{"compound": "In3Ga2Al3As8", "space_group": "P222", "system": "substitutional Mg on the In site (Mg_In) (site 2 of 3), 1/6 substitution", "method": "r²SCAN+D3(BJ)", "substitutional energy [eV]": 0.17}
{"compound": "Nb4O5", "space_group": "P42/nmc", "system": "substitutional La on the Nb site (La_Nb), 1/16 substitution", "method": "r2SCAN meta-GGA", "substitutional energy [eV]": 0.30}